First-principles data

formula; space group; theory; remark; directionally averaged hole effective mass (harmonic mean) [m_0]
cubic SrZnYTaO6; F-43m; r2SCAN; doubtful; 0.705